compound & space group & system & functional & remark & result \\
\hline
alpha-Al₂O₃ & #167 & gallium-for-aluminum substitution, overall spin moment 1 μB when the defect charge is -1, 0 μB when it is -2 & DFT (r2SCAN) & one charge is never the lowest (negative U); such barriers missed their lab check, and real ones can be far lower & classical electron trapping barrier from configuration-coordinate potential energy curves, defect charge -1 before capture 0.12 eV \\
Si & Fd-3m & under a constant hydrostatic pressure of 8 GPa, in shear on (111) along [11-2], other stresses relaxed, stress and strain counted from the hydrostatic state & DFT (r2SCAN) & on a k-mesh that may miss the band edges & computed band gap at 17.5% shear strain 0.00 eV; computed band gap at 21% shear strain 0.00 eV; computed band gap at 24.5% shear strain 0.00 eV; computed band gap at 28% shear strain 0.00 eV; computed band gap at 31.5% shear strain 0.00 eV; computed band gap at 35% shear strain 0.00 eV \\
clean GaN(0001)-2×2 with Ga adatoms & - & band of the symmetric stretch of H bonded to two Ga (mixed with the antisymmetric stretch of H bonded to two Ga; one mode per cell) at the reacting site after the step H2(g) → H* + H* (at an adatom and the nearest rest atom (bare Ga and bare Ga)), 1.0 nm² surface cell & r²SCAN+rVV10 & the product may have lower forms & harmonic vibrational wavenumber ν̃ 1057 cm^-1; harmonic wavenumber with deuterium substituted for hydrogen 748 cm^-1 \\
wurtzite ZnO & P63mc & interstitial N, net spin 2 μB at charge +1 and 1 μB at charge 0 & HSE06 + one-dimensional multiphonon theory & such values missed their lab check badly, and real capture can be far faster & hole capture cross section by direct multiphonon emission at 300 K for the defect in charge state 0 2.9e-18 cm²; hole capture cross section by direct multiphonon emission at 150 K for the defect in charge state 0 9.5e-19 cm²; hole capture cross section by direct multiphonon emission at 450 K for the defect in charge state 0 8.3e-18 cm²; direct multiphonon hole capture coefficient at 300 K for the defect in charge state 0 2.6e-11 cm³/s; Ea(σp) near 300 K, q = 0 before capture 0.06 eV \\
Al(111) (clean surface) & - & surface Al atom (bonded to H and 6 Al; 0.4 Å above the adsorbate-free surface's top heavy atom) beside reacted HCl (split into Cl (on Al) and H (on Al)), at a coverage of 0.91/nm² & PBEsol ΔSCF on r²SCAN+rVV10 geometries & its lab check passed, but had no case like this; other products may be lower & EB(Al 2p3/2) (EF = 0, calibrated to one experimental line) 72.46 eV; Al 2p3/2 chemical shift referenced to the substrate's own Al 2p3/2 line -0.18 eV \\
AlLa₃ & #221 & geometry optimized at the r²SCAN level & r²SCAN+SOC & the lattice has imaginary phonons at 295 K in one or more functionals & vF (Fermi-surface average) 3.92 ×10⁵ m/s \\
H₂O₂ + Zn(OH)(OIn(OH)₂(H₂O))(H₂O)₂ → Zn(OH)(OOH)(H₂O)₂ + In(OH)₃(H₂O) in aqueous solution & - & in pure water, 1 M undissociated molecules, continuum solvation only & DLPNO-CCSD(T)/CBS//B3LYP-D4 plus ωB97M-V/SMD solvation & checked against only a few measurements & reaction free energy at 25 °C 59.7 kJ mol⁻¹ \\
an isolated pair of neutral Ge and Kr atoms & - & lowest electronic state found, classical scattering by the repulsive part of the potential, by centre-of-mass energy & scalar-relativistic MP2 & not checked against measurements & transport cross section at 100 eV 4.32 Å²; transport cross section at 300 eV 2.58 Å²; transport cross section at 1000 eV 1.41 Å²; transport cross section at 3000 eV 0.738 Å² \\
tetragonal ZrO₂:Ce (P42/nmc, Ce at 6.25% of cations) & - & εxx = εyy = +1% referred to the polar phase's (111) plane, this phase's own lowest-energy orientation, one SQS realization, Zr₃₀Ce₂O₆₄ & r²SCAN+rVV10 & - & average effective coordination number of Ce 7.5; mean bond length of cerium atoms 2.296 Å; average effective coordination number of Zr 6.5; mean bond length of zirconium atoms 2.155 Å; average effective coordination number of O 3.3; mean bond length of oxygen atoms 2.163 Å \\
oxidation of the Ge–H bond in the Ge cluster model GeH(GeH₃)(OH)-H by peracetic acid in aqueous solution & - & one-step oxidation, [etchant] = 1 M, 3 extra explicit H2O & ωB97M-V/C-PCM//B3LYP-D4 & this method missed its lab check; B3LYP-D4 and ωB97M-V disagree, so the saddle may be misplaced; probably too high, as this functional overestimates saddles with a long O-O bond; ωB97M-V's barriers for Ge and SiGe are far above those from measured etch rates & maximum Gibbs energy rise from the reactants or any minimum to a later transition state at 25 °C 131.1 kJ mol⁻¹; lg(k/s⁻¹) per bond from Eyring theory at 25 °C and c(etchant) = 1 mol/L -10.2 \\
gas-phase dissociative ionization e⁻ + CMe4 → CH2tBu + H⁺ + 2 e⁻ & - & parent molecule: neopentane & ωB97M-V//ωB97X-D3(BJ) & - & reaction threshold energy from thermochemistry at 0 K 17.80 eV \\
wurtzite AlN co-doped with Mg (8.33% of cation sites) and Ti (8.33% of cation sites) & - & (0001) film, εxx = εyy = +2%, single SQS cell (Al₄₀Mg₄Ti₄N₄₈) & DFT (LDA) & the same calculation in r2SCAN+rVV10 missed its lab check & electronic dielectric constant in the basal plane 4.97; electronic dielectric constant along [0001] 5.35 \\
W solute at the Cu Σ5(210)[001] STGB (fcc) & - & dopant on Cu site, 1.17 dopant atoms/nm² & PBEsol + Landauer transport & the same calculation in r2SCAN missed its lab check on pure metals' clean boundaries; may not be converged & solute contribution to the specific grain boundary resistance 0.33 fΩ m²; RA product 0.469 fΩ m²; ⟨R⟩, average electron reflection probability 35.2 %; Landauer conductance per unit area 0.7509 ×10¹⁵ S/m² \\
bare, unpassivated (110) NiAl & - & F atom (bonded to C) of intact adsorbed CF, at a coverage of 1.08/nm² & r²SCAN on r²SCAN+rVV10 geometries & at best metastable, as a reacted form is lower & initial-state Bader charge of F (no core hole) -0.65 e; Bader charge on core-ionised F, counting the hole's positive charge 0.00 e; extra electrons in the adsorbate's Bader volumes with the core hole relative to the ground state (overestimate of charge transfer) 0.74 \\
amorphous Si₃N₄, surface groups: 4.3 NH₂/nm² + 4.3 NH/nm² & - & reaction N-H* + Hf(MeCp)2Me2 → N-Hf(MeCp)Me2* + MeCpH (Hf(MeCp)2Me2 = dimethylbis(methylcyclopentadienyl)hafnium), surface cell area 2.33 nm² & optB88-vdW//r²SCAN+rVV10 & r2SCAN+rVV10 missed its lab check on barriers; its edge-sharing tetrahedra may be unusually reactive; one patch of a glass that a learned potential made; the slab has a lower form & reaction barrier from the adsorbed state 1.77 eV; ETS relative to the separated reactants 0.77 eV \\
amorphous mixed oxide of indium, gallium and zinc in the atomic proportions 2:2:1 & - & In atom (bonded to 5 O at 2.07 to 2.29 Å), defect-free quenched configuration #2 & HSE06 on r²SCAN geometries & such values missed their lab check, which had only other elements; a learned potential made the glass & ¹¹⁵In C_Q -229 MHz \\